First-principles data

Compound	Symmetry	Method	Result
molybdenum niobium vanadium carbide (MoNbV₂C₃)	R3m, #160	MACE-MPA-0 (machine-learned potential)	C44 89.76 GPa; isotropic Poisson ratio (VRH) 0.331; longitudinal wave velocity of the polycrystalline aggregate 7.843 km/s; shear sound speed (polycrystalline) 3.939 km/s; elastic Debye temperature θ_D 592.5 K
LiAg3HfTe4	P-43m	r²SCAN	C44 10.99 GPa; isotropic Poisson ratio (VRH) 0.322; longitudinal wave velocity of the polycrystalline aggregate 2.689 km/s; shear sound speed (polycrystalline) 1.377 km/s; elastic Debye temperature θ_D 147.1 K
MgBe₃SeTe₃	R3m, #160	PET-MAD-S 1.6+D3(BJ) (machine-learned potential)	C44 23.49 GPa; isotropic Poisson ratio (VRH) 0.266; longitudinal wave velocity of the polycrystalline aggregate 4.533 km/s; shear sound speed (polycrystalline) 2.560 km/s; elastic Debye temperature θ_D 297.4 K
Ti8MoWCo6	I4/mmm	MACE-MPA-0 (machine-learned potential)	C44 48.46 GPa; isotropic Poisson ratio (VRH) 0.366; longitudinal wave velocity of the polycrystalline aggregate 5.552 km/s; shear sound speed (polycrystalline) 2.554 km/s; elastic Debye temperature θ_D 356.4 K
Co-Ga-Zn compound Co₃Ga₂Zn₂	R3̄m, #166	PET-OMat-S (machine-learned potential)	C44 44.57 GPa; isotropic Poisson ratio (VRH) 0.315; longitudinal wave velocity of the polycrystalline aggregate 5.072 km/s; shear sound speed (polycrystalline) 2.634 km/s; elastic Debye temperature θ_D 370.9 K
Re-Ir-Co compound Re₆IrCo	P4/mmm, #123	MACE-MPA-0 (machine-learned potential)	C44 206.5 GPa; isotropic Poisson ratio (VRH) 0.275; longitudinal wave velocity of the polycrystalline aggregate 5.451 km/s; shear sound speed (polycrystalline) 3.037 km/s; elastic Debye temperature θ_D 414.1 K
HfSn3S7Se	R3m	MACE-MPA-0 (machine-learned potential)	C44 18.20 GPa; isotropic Poisson ratio (VRH) 0.246; longitudinal wave velocity of the polycrystalline aggregate 3.721 km/s; shear sound speed (polycrystalline) 2.159 km/s; elastic Debye temperature θ_D 245.7 K
CoRh3P4S4	R3	PET-OMat-S (machine-learned potential)	C44 124.8 GPa; isotropic Poisson ratio (VRH) 0.220; longitudinal wave velocity of the polycrystalline aggregate 7.152 km/s; shear sound speed (polycrystalline) 4.284 km/s; elastic Debye temperature θ_D 575.4 K
GaAlAsSb	P3m1, #156	PBEsol	C44 26.02 GPa; isotropic Poisson ratio (VRH) 0.272; Vickers hardness predicted by an empirical model 4.720 GPa; longitudinal wave velocity of the polycrystalline aggregate 4.612 km/s; shear sound speed (polycrystalline) 2.582 km/s; elastic Debye temperature θ_D 288.9 K
W2CoPt9	P4/mmm	PET-OMat-S (machine-learned potential)	C44 113.7 GPa; isotropic Poisson ratio (VRH) 0.336; longitudinal wave velocity of the polycrystalline aggregate 4.243 km/s; shear sound speed (polycrystalline) 2.111 km/s; elastic Debye temperature θ_D 284.1 K
Ca2Al2S5	P-3m1	PET-MAD-S 1.6+D3(BJ) (machine-learned potential)	C44 19.55 GPa; isotropic Poisson ratio (VRH) 0.263
strontium cobalt hydride (Sr₂CoH₅)	I4mm, #107	MACE-MPA-0 (machine-learned potential)	C44 26.02 GPa; isotropic Poisson ratio (VRH) 0.253; longitudinal wave velocity of the polycrystalline aggregate 4.715 km/s; shear sound speed (polycrystalline) 2.712 km/s; elastic Debye temperature θ_D 383.0 K
Zr₂MnIr₂CuAl₂	P4̄m2, #115	MACE-MPA-0 (machine-learned potential)	C44 62.70 GPa; isotropic Poisson ratio (VRH) 0.357; longitudinal wave velocity of the polycrystalline aggregate 4.712 km/s; shear sound speed (polycrystalline) 2.220 km/s; elastic Debye temperature θ_D 296.8 K
ScFeBC	P4/nmm, #129	MACE-MPA-0 (machine-learned potential)	C44 47.54 GPa; isotropic Poisson ratio (VRH) 0.304; longitudinal wave velocity of the polycrystalline aggregate 6.573 km/s; shear sound speed (polycrystalline) 3.490 km/s; elastic Debye temperature θ_D 523.5 K
Au-Mg-Bi compound AuMgBi	P3m1, #156	MACE-MPA-0 (machine-learned potential)	C44 5.12 GPa; isotropic Poisson ratio (VRH) 0.416; longitudinal wave velocity of the polycrystalline aggregate 2.397 km/s; shear sound speed (polycrystalline) 0.908 km/s; elastic Debye temperature θ_D 106.1 K
Li-Nb-Ir-Tl compound LiNbIrTl	F4̄3m, #216	r²SCAN	C44 78.13 GPa; isotropic Poisson ratio (VRH) 0.343; longitudinal wave velocity of the polycrystalline aggregate 4.332 km/s; shear sound speed (polycrystalline) 2.115 km/s; elastic Debye temperature θ_D 279.4 K